DFT results

crystal, space group, system, functional, remark, formation energy from the elements [eV/atom]
Pd6SnPb, "R-3m, #166", 2 + 2 superlattice, LAK, doubtful: it includes the strain energy of another functional's geometry, -0.3
3R-CuAlO2, -, -, MS2, -, -2.2
LaPd2SbP, "P4/nmm, #129", -, HSE06, -, -1.1
Ba2SnPbO6, "P4/mmm, #123", 2 + 2 superlattice, r2SCAN, -, -2.2